Simulation summary

When Si* on hcp Ru(0001), one adsorbate per cell (surface cell area 101 Å²) is calculated with DFT-r2SCAN, the d_Ru-Si (mean, added atom–substrate bonds) is 2.34 angstrom.